We ran r²SCAN on cubic Y3TlZnP4 (space group #215) and found that its elastic stiffness coefficient c44 is 6.00 GPa.
When rhombohedral SnTi5N8 (space group #166) is calculated with MACE-MPA-0 (machine-learned potential), the elastic stiffness coefficient c44 is 63.11 GPa, the isotropic Poisson ratio (VRH) is 0.335, the longitudinal wave speed cL in a polycrystal is 7.973 km s⁻¹, the isotropic aggregate VS is 3.975 km s⁻¹ and the elastic Debye temperature θD is 591.7 K.
We ran SevenNet-0 (machine-learned potential) on rhombohedral Ba3Cd3SiGe2 (space group #155) and found that its elastic stiffness coefficient c44 is 11.61 GPa, its isotropic Poisson ratio (VRH) is 0.339, its longitudinal wave speed cL in a polycrystal is 3.363 km s⁻¹, its isotropic aggregate VS is 1.658 km s⁻¹ and its elastic Debye temperature θD is 175.6 K.
When CuGaO2 (space group P3m1) is calculated with SevenNet-l3i5 (machine-learned potential), the elastic stiffness coefficient c44 is 15.20 GPa, the isotropic Poisson ratio (VRH) is 0.410, the longitudinal wave speed cL in a polycrystal is 5.064 km s⁻¹, the isotropic aggregate VS is 1.974 km s⁻¹ and the elastic Debye temperature θD is 288.6 K.
When MnCo3Ni (space group R3m) is calculated with MEAM (force field), the elastic stiffness coefficient c44 is 64.98 GPa, the isotropic Poisson ratio (VRH) is 0.321, the longitudinal wave speed cL in a polycrystal is 5.796 km s⁻¹, the isotropic aggregate VS is 2.974 km s⁻¹ and the elastic Debye temperature θD is 442.7 K.
When cubic MgLiSn (space group #216) is calculated with PBE, the elastic stiffness coefficient c44 is 14.80 GPa, the Drude ħω_p (rms average over x, y and z) is 6.191 eV, the product of resistivity and electron mean free path, averaged over directions is 11.15 10⁻¹⁶ Ω m², the isotropic Poisson ratio (VRH) is 0.326, the longitudinal wave speed cL in a polycrystal is 3.693 km s⁻¹ and the isotropic aggregate VS is 1.875 km s⁻¹.
We ran rigid-ion Morse (force field) on Mg2ZrSiO6 (space group R3) and found that its elastic stiffness coefficient c44 is 52.18 GPa, its isotropic Poisson ratio (VRH) is 0.298, its longitudinal wave speed cL in a polycrystal is 7.858 km s⁻¹, its isotropic aggregate VS is 4.217 km s⁻¹ and its elastic Debye temperature θD is 639.7 K.
We ran r2SCAN+rVV10 on CdCl2-type NiCl2 and found that its elastic stiffness coefficient c44 is 7.10 GPa, its largest single-site spin moment (m_max) is 1.591 Bohr magnetons and its isotropic Poisson ratio (VRH) is 0.259. In experiments on it, the ordered moment is 2.11 μB (CdCl2 type, for Ni).
We ran PET-OMAD-S (machine-learned potential) on rhombohedral BaGeSi (space group #160) and found that its elastic stiffness coefficient c44 is 33.78 GPa, its isotropic Poisson ratio (VRH) is 0.233, its longitudinal wave speed cL in a polycrystal is 4.219 km s⁻¹, its isotropic aggregate VS is 2.490 km s⁻¹ and its elastic Debye temperature θD is 272.1 K.
We ran SevenNet-l3i5 (machine-learned potential) on trigonal LaTiAsO6 (space group #149) and found that its elastic stiffness coefficient c44 is 49.96 GPa, its isotropic Poisson ratio (VRH) is 0.327, its longitudinal wave speed cL in a polycrystal is 6.361 km s⁻¹, its isotropic aggregate VS is 3.223 km s⁻¹ and its elastic Debye temperature θD is 458.1 K.
When trigonal In3PAsSb (space group #156) is calculated with PET-OMat-S (machine-learned potential), the elastic stiffness coefficient c44 is 18.97 GPa, the isotropic Poisson ratio (VRH) is 0.293, the calculated Vickers hardness (empirical relation) is 3.225 GPa, the longitudinal wave speed cL in a polycrystal is 3.764 km s⁻¹, the isotropic aggregate VS is 2.038 km s⁻¹ and the elastic Debye temperature θD is 216.0 K.
When trigonal In2AlSb2As (space group #156) is calculated with PBEsol, the elastic stiffness coefficient c44 is 21.19 GPa.